Computed values

Bromine at the carbon position in 3C-silicon carbide (charge +3) was studied in PBEsol (partly with r2SCAN force constants) + T-matrix (remark: not checked against measurements; the defect's scattering is probably a little low; a charged defect's resonance can depend on the cell's size; from a small supercell, whose images affect the defect strongly), where its frequency of the lowest phonon-scattering resonance, sharp or broad, determined from scattering phase shifts equals 4.7 THz.
Carbon at the oxygen position in rock-salt magnesium oxide (charge -2) was studied in r2SCAN + T-matrix (remark: not checked against measurements; the defect's scattering is probably a little low; a charged defect's resonance can depend on the cell's size), where its frequency of the lowest phonon-scattering resonance, sharp or broad, determined from scattering phase shifts equals 7.2 THz.
Erbium at the indium position in ZnInGaO4 (indium gallium zinc oxide) [R3m] (ordered model, neutral) was studied in r2SCAN + T-matrix (remark: not checked against measurements; the real, disordered material conducts heat much less well), where its frequency of the lowest phonon-scattering resonance, sharp or broad, determined from scattering phase shifts equals 1.9 THz.
Within HSE06 (partly with r2SCAN force constants) + T-matrix, silicon at the nitrogen position in cubic boron nitride (charge -1) (remark: not checked against measurements; the defect's scattering is probably a little low; a charged defect's resonance can depend on the cell's size) is found to have a frequency of the lowest phonon-scattering resonance, sharp or broad, determined from scattering phase shifts of 13 THz.
Gold at the gallium position in zinc-blende gallium arsenide (charge -2) was studied in r2SCAN + T-matrix (remark: not checked against measurements; the defect's scattering is probably a little low; a charged defect's resonance can depend on the cell's size), where its frequency of the lowest phonon-scattering resonance, sharp or broad, determined from scattering phase shifts equals 1.2 THz.
Within PBEsol (partly with r2SCAN force constants) + T-matrix, a sodium substitutional in cubic diamond (carbon) (charge +1, 2 unpaired electrons) (remark: not checked against measurements; leaves out scattering by the defect's spin or reorientation; rough, as its spin state depends on the k-points; sensitive to a small gap between the defect's levels) is found to have a frequency of the lowest phonon-scattering resonance, sharp or broad, determined from scattering phase shifts of 5.3 THz.
Arsenic at the gallium position in wurtzite gallium nitride [P63mc] (neutral) was studied in r2SCAN + T-matrix (remark: not checked against measurements), where its frequency of the lowest phonon-scattering resonance, sharp or broad, determined from scattering phase shifts equals 3.6 THz.
Interstitial Fe in monoclinic HfO2 [P21/c] (charge +2, 2 unpaired electrons) was studied in r2SCAN + T-matrix (remark: not checked against measurements; the defect's scattering is probably a little low; a charged defect's resonance can depend on the cell's size; leaves out scattering by the defect's spin or reorientation; the host's anharmonic force constants fit less well than usual), where its frequency of the lowest phonon-scattering resonance, sharp or broad, determined from scattering phase shifts equals 4.6 THz.
Calcium at the silicon position in zinc-blende GeSi [F-43m] (ordered model, charge -2, Ca relaxed off the site) was studied in PBEsol (partly with r2SCAN force constants) + T-matrix (remark: not checked against measurements; from a small supercell, whose images affect the defect strongly; the real, disordered material conducts heat much less well; rough, as an atom is too loosely held to be harmonic), where its frequency of the lowest phonon-scattering resonance, sharp or broad, determined from scattering phase shifts equals 1.5 THz.
Boron at an interstitial site in β-silicon nitride (charge +1) was studied in PBEsol (partly with r2SCAN force constants) + T-matrix (remark: not checked against measurements; the defect's scattering is probably a little low; a charged defect's resonance can depend on the cell's size; this method makes the pure crystal's conductivity far too high), where its frequency of the lowest phonon-scattering resonance, sharp or broad, determined from scattering phase shifts equals 4.3 THz.